DFT (r2SCAN) run on Zn2Ir5SiB2 in P4/mbm finished: minimum iridium–boron bond distance d_min = 2.16 Å, minimum iridium–silicon bond distance d_min = 2.50 Å, minimum zinc–boron bond distance d_min = 2.62 Å
DFT (r2SCAN) run on Ru2ZrY in P4/mmm finished: minimum yttrium–ruthenium bond distance d_min = 2.88 Å, minimum zirconium–ruthenium bond distance d_min = 2.88 Å
DFT (r2SCAN) run on Al3NiCa3Ge2 in P-62m finished: minimum nickel–aluminum bond distance d_min = 2.67 Å, minimum aluminum–germanium bond distance d_min = 2.74 Å, minimum calcium–nickel bond distance d_min = 2.88 Å
r²SCAN+U run on Cu4OF5 in P2/c finished: minimum copper–oxygen bond distance d_min = 1.90 Å, minimum copper–fluorine bond distance d_min = 1.92 Å